Simulation summary

Task: estimate the SCAN+rVV10 result for tetragonal CsK2O2Rh (space group I4/mmm) (+3% (001) biaxial strain, out-of-plane dimension fixed).
Answer: maximum site-projected spin moment 1.384 μB

Task: estimate the r²SCAN result for tetragonal As3Cd2RbZn2 (space group P-4m2) (remark: doubtful).
Answer: average volume per atom 25.1 Å³/atom